Calculated properties

| Formula | Symmetry | System | Method | Result |
|---|---|---|---|---|
| PdNb2Te6 | C2/m | -4.5% uniaxial strain along [010] | MS-B86bl | electronic density of states near the Fermi level (within about 0.2 eV) 0.236 states/eV per atom |
| SrAgTeCl | P4/nmm | - | DFT-r2SCAN | average volume per atom 27.0 Å³/atom |
| La3Cu4Si4 | I-43m | - | DFT-PBEsol | reflectivity at 589 nm 59.00 %; refractive index at a wavelength of 589 nm 3.018; extinction coefficient κ (λ = 589 nm) 3.647; refractive index at a wavelength of 193 nm 1.008; extinction coefficient κ (λ = 193 nm) 2.104 |
| Nb4W3Mo2 | P-3m1 | - | MACE-MPA-0 (machine-learned potential) | E_form -0.09 eV atom⁻¹ |